Formula & Space group & Functional & Volume [Å³/atom] \\
\hline
MoTeO6 & Pc, no. 7 & r2SCAN meta-GGA & 12.1 \\
Br4Cl3F & Amm2, no. 38 & r²SCAN+rVV10 & 26.5 \\
HgY2H2 & I4/mmm, no. 139 & r2SCAN meta-GGA & 17.0 \\
MoTa & P4/nmm, no. 129 & r2SCAN meta-GGA & 16.7 \\